DFT results

At the r²SCAN level, Na2TcPb in F-43m (no spin) shows a density of 7.21 g cm⁻³, an atomization energy per atom of 2.21 eV per atom and a DOS at E_F of 0.779 per eV per atom.
According to r2SCAN+rVV10, Hg4SiO4 in P-42_1c, No. 114 has a density of 9.04 g cm⁻³ and an atomization energy per atom of 3.30 eV per atom.
According to r2SCAN+rVV10, Ba2SrPb2Sn4 in P-3m1, No. 164 has a density of 6.61 g cm⁻³, a formation energy with respect to competing phases of 21 meV/atom, an atomization energy per atom of 3.59 eV per atom and a DOS at E_F of 0.04 per eV per atom.
At the r2SCAN+rVV10 level, CSb3 in P-3m1, No. 164 shows a density of 6.02 g cm⁻³, a formation energy with respect to competing phases of 18 meV/atom, an atomization energy per atom of 4.01 eV per atom and a DOS at E_F of 0.06 per eV per atom.